Computed values

Within DFT (LDA), VMnCoNi (space group Pmmm, orthorhombic) is found to have a minimum optical phonon frequency ω_min at the Γ point (imaginary modes negative) of 196.5 cm-1. Ag8In3 (space group C2/m, monoclinic) (+3.6% shear strain between [100] and [010]) was studied in DFT-PBEsol, where its calculated band-gap energy equals 0.00 eV. Within PBEsol+DMFT, MoWO5 (space group C2/c, monoclinic) is found to have a calculated band-gap energy of 0.00 eV. TiNbCo4Ag2 (space group P-4m2, tetragonal) was studied in LDA (VWN), where its DOS near E_F (about ±0.2 eV) equals 0.712 states/eV per atom, its spin polarisation in the vicinity of the Fermi level equals -41.24 % and its largest on-site spin moment equals 0.265 μB. Within DFT-HSE06, InAl3SbAs3 (space group P3m1, trigonal) (+1% biaxial strain in the (0001) plane) is found to have a calculated smallest direct gap of 1.111 eV, an energy relative to the unstrained structure of 2.259 meV/atom and a mean in-plane stress σ_∥ (positive = tensile) of 1.397 GPa. terbium monotelluride (space group Fm-3m, cubic) (-1% biaxial strain in the (110) plane) was studied in LDA (VWN), where its total magnetic moment per atom equals 2.78 μB/atom. VAl4 (space group Im-3m) was studied in mBEEF, where its ΔE_f equals 0.10 eV per atom. Within PBEsol+D3, Rb4Al5In (space group Imm2, orthorhombic) is found to have a DOS near E_F (about ±0.2 eV) of 0.094 states/eV per atom. ScFeSb (space group P63mc) (no spin) was studied in RPA@PBEsol (remark: doubtful: it includes the strain energy of another functional's geometry), where its energy relative to the ferromagnetically initialized state equals 143.5 meV per Fe atom. Within r2SCAN+rVV10, indium(III) telluride (space group Imm2, orthorhombic) is found to have a ΔE relative to F-43m of -47.22 meV/atom. Within DFT-r2SCAN, TaNbB4 (space group Cmmm, orthorhombic) is found to have a crystal density of 9.567 g/cc, an average nearest-neighbor distance of 2.001 Å, a unit cell dimension a of 6.188 Å, a b lattice parameter of 10.72 Å and a lattice constant c of 6.640 Å. SnSi4C5 (space group Cm) was studied in DFT-r2SCAN, where its ΔE_f equals -0.09 eV per atom. HgSbAs (space group R3m) was studied in HSE12s, where its DOS near E_F (about ±0.2 eV) equals 0.188 states/eV per atom and its avg. Fermi velocity v_F equals 7.016 10⁵ m/s. Rb2TeCl4Br2 (space group I4/mmm, tetragonal) (on the lattice of Cs2TeCl4Br2) was studied in DFT-HSE06, where its average nearest-neighbor distance equals 2.873 Å and its average distance from the Rb site to its 12 nearest neighbors equals 3.867 Å. Within BEEF-vdW, CdMg4Se3Te2 (space group Cm, monoclinic) is found to have a ΔE_f of -1.01 eV per atom. Within PET-OMat-S (machine-learned potential), Mg3CoO6 (space group R-3, rhombohedral) (remark: without LO-TO splitting) is found to have a highest optical phonon frequency at Γ of 615 cm-1.